{"formula": "stibnite antimony trisulfide", "sg": "Pnma", "case": "gadolinium dopant on an antimony site (Gd_Sb), Wyckoff position 4c, coordinated by 5 S at an average distance of 2.70 Å", "xc": "r2SCAN+rVV10", "remark": "this charge state isn't settled", "shortest Gd–S bond length, q = +2 [Å]": 2.73, "off-center distance of the Gd dopant, charge state +2 [Å]": 0.91, "shortest Gd–S bond length, q = 0 [Å]": 2.80, "off-center distance of the Gd dopant, charge state 0 [Å]": 0.50, "shortest Gd–S bond length, q = -2 [Å]": 2.67, "off-center distance of the Gd dopant, charge state -2 [Å]": 0.33}